DFT results

crystal	system	functional	shortest bond length N-Ti [Å]	longest bond length N-Ti [Å]	bond length N-Al (to the adsorbate) [Å]
clean (100)-oriented TiN surface	surface N atom (bonded to 5 Ti, and to Al of the adsorbate; 0.2 Å above the adsorbate-free surface's top heavy atom) beside intact adsorbed AlMeCl2, coverage 0.86 per nm²	r2SCAN+rVV10	2.21	2.25	1.89